CrO2 (Pnma) by DFT (r2SCAN) -> density 4.50 g/cm³, energy above competing phases 71 meV/atom, cohesive energy 5.17 eV/atom, states at Fermi level 0.19 per eV per atom [measured: CrO2 (P42/mnm): cohesive energy 5.16 eV per atom; CrO2 (tetragonal, P42/mnm): density 4.89 g/cm³ (298 K)]
TiMo (Cmmm) by DFT (r2SCAN) -> density 7.55 g/cm³, energy above competing phases 55 meV/atom, cohesive energy 5.22 eV/atom, states at Fermi level 1.09 per eV per atom